Computed values

According to r2SCAN, ZnPdSc2 (P4/mmm) has a R at λ = 450 nm of 37 %, a R at λ = 550 nm of 41 %, a R at λ = 633 nm of 55 % and a R at λ = 650 nm of 57 %. According to r2SCAN, Ta6MoIr (I4/mmm) has a R at λ = 450 nm of 53 %, a R at λ = 550 nm of 54 %, a R at λ = 633 nm of 57 % and a R at λ = 650 nm of 58 %. According to r2SCAN, ZrTiMoCu (F-43m) has a R at λ = 450 nm of 55 %, a R at λ = 550 nm of 56 %, a R at λ = 633 nm of 61 % and a R at λ = 650 nm of 62 %. According to r2SCAN, NiFe2Ti3 (P4/mmm) has a R at λ = 450 nm of 48 %, a R at λ = 550 nm of 49 %, a R at λ = 633 nm of 53 % and a R at λ = 650 nm of 54 %. According to r2SCAN, Y4SbAsS2 (P2/m) has a R at λ = 450 nm of 28 %, a R at λ = 550 nm of 24 %, a R at λ = 633 nm of 22 % and a R at λ = 650 nm of 21 %. At the r2SCAN level, IrNiLa2Ge4 (Amm2) shows a R at λ = 450 nm of 41 %, a R at λ = 550 nm of 45 %, a R at λ = 633 nm of 49 % and a R at λ = 650 nm of 50 %. According to r2SCAN, In8CuMg2 (P4/mmm) has a R at λ = 450 nm of 88 %, a R at λ = 550 nm of 88 %, a R at λ = 633 nm of 87 % and a R at λ = 650 nm of 87 %. According to r2SCAN, NiFeMn2 (I-4m2) has a R at λ = 450 nm of 59 %, a R at λ = 550 nm of 55 %, a R at λ = 633 nm of 52 % and a R at λ = 650 nm of 52 %. At the r2SCAN level, AuSc4TeSe2 (P2/m) shows a R at λ = 450 nm of 25 %, a R at λ = 550 nm of 42 %, a R at λ = 633 nm of 45 % and a R at λ = 650 nm of 45 %. According to r2SCAN, ZnRh2MgSc4 (R-3m) has a R at λ = 450 nm of 40 %, a R at λ = 550 nm of 36 %, a R at λ = 633 nm of 37 % and a R at λ = 650 nm of 38 %. At the r2SCAN level, Zr5As3S (P63/mcm) shows a R at λ = 450 nm of 43 %, a R at λ = 550 nm of 61 %, a R at λ = 633 nm of 63 % and a R at λ = 650 nm of 64 %. At the r2SCAN level, Sc3N2 (R-3m) shows a R at λ = 450 nm of 20 %, a R at λ = 550 nm of 31 %, a R at λ = 633 nm of 39 % and a R at λ = 650 nm of 40 %. At the r2SCAN level, MnNi2Ge (Cmcm) shows a R at λ = 450 nm of 47 %, a R at λ = 550 nm of 50 %, a R at λ = 633 nm of 51 % and a R at λ = 650 nm of 51 %. According to r2SCAN, AlRuNiHf (F-43m) has a R at λ = 450 nm of 43 %, a R at λ = 550 nm of 41 %, a R at λ = 633 nm of 43 % and a R at λ = 650 nm of 43 %. At the r²SCAN+rVV10 level, Nb2CuSe4 (P3m1) shows a R at λ = 450 nm of 43 %, a R at λ = 550 nm of 39 %, a R at λ = 633 nm of 36 % and a R at λ = 650 nm of 37 %. At the r2SCAN level, Fe2TiP2 (P-3m1) shows a R at λ = 450 nm of 49 %, a R at λ = 550 nm of 49 %, a R at λ = 633 nm of 50 % and a R at λ = 650 nm of 50 %.